DFT results

Calculations on a Se atom occupying a P lattice site in filled skutterudite LaFe4P12 (1 in every 24 substituted) with LDA (remark: doubtful: it includes the strain energy of another functional's geometry) yield a substitution energy of 0.13 eV.
Calculations on Nb substituting for V in WVS2Te2 (P-6m2) (1 in 4) with PBE+D3(BJ) yield a substitution energy of -0.03 eV.
With GGA-PBEsol, we obtain for a Sn atom occupying a Sb lattice site in half-Heusler ZrCoSb (1 in every 8 substituted) a substitution energy of 1.03 eV.
With r2SCAN+D3(BJ), we obtain for a Se atom occupying a Te lattice site (site 2 of 3) in ordered PtTe1.75S0.25 (P3, #143) (1 in every 21 substituted) a substitution energy of 0.12 eV.
Calculations on Si substituting for Sb in Ba2AgSb (Fm-3m) (1 in 8) with MACE-MPA-0 (machine-learned potential) yield a substitution energy of 1.77 eV.
Calculations on a Cl atom occupying a S lattice site (next to 3 Hg and 1 Zn) in ordered Mg0.25Hg0.25Zn0.5S (P3m1, #156) (1 in every 16 substituted) with GGA-PBE yield a substitution energy of 0.26 eV.
Calculations on a Zn atom occupying an Al lattice site in AlSb (P3m1, #156) (1 in every 18 substituted) with MACE-MPA-0 (machine-learned potential) yield a substitution energy of 0.22 eV.
With r2SCAN+rVV10, we obtain for a Li atom occupying a Cu lattice site in CuS (P4_2/mmc, #131) (1 in every 16 substituted) (remark: doubtful: it includes the strain energy of another functional's geometry) a substitution energy of -1.42 eV.
Calculations on a Sb atom occupying a Mo lattice site in ordered W0.5Mo0.5N (Pmc2_1, #26) (1 in every 8 substituted) with PET-OMat-S (machine-learned potential) yield a substitution energy of 5.17 eV.
With rev-vdW-DF2, we obtain for Sn substituting for Ga in In3GaP2As2 (P-4m2) (1 in 4) (remark: doubtful: it includes the strain energy of another functional's geometry) a substitution energy of 0.91 eV.
With r²SCAN, we obtain for Te substituting for As in In2AlP2As (P3m1) (1 in 4) (remark: doubtful) a substitution energy of 1.08 eV.
With MACE-MPA-0 (machine-learned potential), we obtain for a Ga atom occupying a Sn lattice site in Ti2CSn MAX phase (1 in every 8 substituted) a substitution energy of -0.13 eV.